Calculated properties

PBEsol gives Be on Ga's site in zinc-blende GaAs [F-43m] (charge -1) a distance from Be to As (the 4 nearest As) of 2.28 Å and a stretching force constant between Be and As (the 4 nearest As) of 4.0 eV/Å².
ωB97M-V//ωB97X-D3(BJ) gives the CO⁺ + AlCl3 + 2e⁻ fragmentation channel of gas-phase AlCl3(CO) under electron impact (remark: not checked against measurements) a thermochemical threshold energy at 0 K of 14.67 eV.
CCSD(T)//PBE0-D3(BJ) predicts that the gas-phase reaction AgEt → AgH + C2H4 (remark: not checked against measurements) has a reaction enthalpy at 298 K of 89.6 kJ/mol.
r²SCAN + one-dimensional multiphonon theory with HSE06 coupling predicts that a vacancy of O next to a vacancy of O in β-Ga2O3 [C2/m] (on the O site with 3 Ga neighbours at a mean 1.91 Å and the O site with 3 Ga neighbours at a mean 1.87 Å, net spin 1 μB at charge +3 and 0 μB at charge +2, in a metastable form at charge +3) (remark: one charge is never the lowest (negative U); the pair isn't bound at some charges; one charge would lose its carrier to a band; from an extrapolated curve; other routes probably dominate; such values missed their lab check badly, and real capture can be far faster) has a direct multiphonon capture cross-section at 300 K (electron capture at charge +3) of 2.7e-18 cm².
transition-state theory on r²SCAN+rVV10 predicts that (cyclopentadienyl)tris(dimethylamido)hafnium adsorbed on a full inhibitor layer of pyrrole (bound by pyrrole → C4H4N* + ½ H2; 4.0 per nm²), less one molecule per cell, on bare Cu(111) (1.48 nm² cell, gas at 10 Pa) (remark: not checked against measurements; with estimated vibrations) has a log10 of the equilibrium fractional coverage by the intact molecule, ignoring reactions (250 °C) of -4.8.
RPBE on rescaled rev-vdW-DF2 geometries gives Ni in place of one Al atom 2.2 Å below the Al/Rh-terminated RhAl(110) surface (remark: the same calculation in rev-vdW-DF2 missed its lab check on pure metals) a substitution energy (Ni taken from ferromagnetic solid Ni, Al returned to solid Al) of 2.19 eV and a segregation energy (from the like site 4.3 Å deep, negative if this site is favored) of 0.09 eV.
harmonic transition-state theory on r²SCAN+rVV10//rev-vdW-DF2 gives the decomposition of chemisorbed or physisorbed SiHF to surface-bound SiF and H on Si/Ti-terminated Ti5Si3(0001) (remark: the same calculation in rev-vdW-DF2 missed its lab check on barriers; run without spin, with rev-vdW-DF2's change with spin added; the program warned about an electronic state; the barrier may be too low, as DFT didn't follow the whole path) a log10 of the forward rate constant in s⁻¹ (200 °C) of 4.6, a log10 of the forward rate constant in s⁻¹ (300 °C) of 6.0, a log10 of the forward rate constant in s⁻¹ (400 °C) of 7.1 and a log10 of the backward rate constant in s⁻¹ (300 °C, per site at unit coverages) of -0.3.
r2SCAN gives wurtzite-structure AlN with an overall cation-site Y fraction of 16.7% and the dopants filling adjacent cation layers along c in turn (free of stress, Al40Y8N48 per cell, coherent 180° polarization switching through the hexagonal layered form) (remark: not checked against measurements) a switching barrier of 247.0 meV per formula unit and an energy of the reversed state relative to the start, with the dopants left in place of -0.1 meV per formula unit.
r²SCAN+rVV10//rev-vdW-DF2 gives the elementary step NCCN* → 2CN* on the Rh(111) surface (remark: the same calculation in rev-vdW-DF2 missed its lab check; the slab's lower magnetic state isn't used) an activation barrier from the adsorbed reactant of 0.63 eV.
ωB97M-V//ωB97X-D3(BJ) predicts that the gas-phase dissociation SiF4(thf)⁻ (in loosely held pieces) → SiF3(thf)⁻ (as loosely held pieces) + F (thf: tetrahydrofuran) (remark: not checked against measurements; the ion is at best metastable; a dipole-bound anion wouldn't show in this basis) has a dissociation energy at 0 K of 4.09 eV.
ωB97X-D3(BJ) predicts that gaseous CrH2⁻ (sextet, anion of: chromium dihydride) has a harmonic wavenumber (mode 1 of 4 in ascending order) of 383 cm-1, a harmonic wavenumber (mode 2 of 4 in ascending order) of 383 cm-1, a harmonic wavenumber (mode 3 of 4 in ascending order) of 1150 cm-1 and a harmonic wavenumber (mode 4 of 4 in ascending order) of 1254 cm-1.
CCSD(T)//ωB97X-D3(BJ) gives the gas-phase dissociative electron attachment e⁻ + InH(OiPr) → InH⁻ + OiPr (remark: not checked against measurements) a thermochemical threshold energy at 0 K of 1.65 eV.
r²SCAN with semicore states gives an O atom (bonded to 1 Ga and 2 Zn at 1.85 to 2.00 Å) in amorphous In-Ga-Zn oxide (In:Ga:Zn = 2:1:1) (defect-free, quenched sample 2) (remark: such values missed their lab check; a learned potential made the glass) a quadrupole coupling C_Q of ¹⁷O of 5.75 MHz.
ωB97M-V/SMD//B3LYP-D4 gives the second transition state in the aqueous cleavage of the Si-N bond of Si(NH2)F2-NH2 (a cluster model of silicon nitride) by HF with H3O⁺ (3 further explicit waters, etchant at 1 mol/L, its parts already together, associative path; at this point: H transfer) a Si-N Wiberg bond order (bond to the leaving group) of 0.48, an intrinsic atomic orbital charge on the central Si of 2.01 e and an intrinsic atomic orbital charge on the leaving N of -0.79 e.
transition-state theory with Eckart tunneling on CCSD(T)//ωB97X-D3(BJ) predicts that vapor-phase CH3OH addition to MoO2F2 producing MoO(CH3O)(OH)F2 (remark: not checked against measurements; may be far slower at low pressure; its basis overbinds saddles with such heavy atoms, so the barrier is probably too low) has a log10 of the rate constant in cm³ molecule⁻¹ s⁻¹ (100 °C, high-pressure limit) of -21.3, a log10 of the rate constant in cm³ molecule⁻¹ s⁻¹ (200 °C, high-pressure limit) of -20.0, a log10 of the rate constant in cm³ molecule⁻¹ s⁻¹ (300 °C, high-pressure limit) of -19.0 and a log10 of the rate constant in cm³ molecule⁻¹ s⁻¹ (400 °C, high-pressure limit) of -18.3.
r²SCAN+rVV10 gives an isolated W adatom on the bare InP(110) surface (remark: this method missed its lab check on barriers; the adatom is metastable, as it's lower once it enters or rearranges the surface; it may sink or react before it hops; it lies within the top layers, so is no ordinary adatom; assumes that the spin changes freely along the path) a hopping diffusion barrier in the easiest direction of 1.082 eV.